Calculated properties

1. Ga₆TeSe₅, 2D slab: PET-OMat-S (machine-learned potential) energy of mixing from GaTe and GaSe as such sheets 5.735 meV/atom
2. ordered GaTe₀.₂₅Se₀.₇₅, 2D slab: SevenNet-0 (machine-learned potential) energy of mixing from GaTe and GaSe as such sheets 7.468 meV/atom